Computed values

formula, symmetry, system, method, "single-atom (Einstein) wavenumber (stiffest axis, with all other atoms held) [cm-1]", "single-atom (Einstein) wavenumber (middle axis, with all other atoms held) [cm-1]", "single-atom (Einstein) wavenumber (softest axis, with all other atoms held) [cm-1]"
α-quartz SiO2, P3221, "interstitial O, charge -1, C1 symmetry, atom: the defect's O, with 2 Si and 1 O as neighbours", DFT-r2SCAN, 655, 560, 292